Simulation summary

(100)-oriented Rb₂NiSb₂ surface (No. 63), slab thickness = 7.3 Å | DFT-PBEsol | specific surface energy: 0.17 J/m2
(100)-oriented monoclinic HfO₂ surface, slab thickness = 15.1 Å | PET-OMAD-S (machine-learned potential) | specific surface energy: 1.78 J/m2
(001)-oriented YZn₃ surface (No. 62), slab thickness = 14.9 Å | BEEF-vdW (remark: doubtful: it includes the strain energy of another functional's geometry) | specific surface energy: 1.22 J/m2
(101)-oriented LaNi₄Si₂ surface (No. 140), slab thickness = 12.8 Å | OFR2 (remark: doubtful: it includes the strain energy of another functional's geometry) | specific surface energy: 1.66 J/m2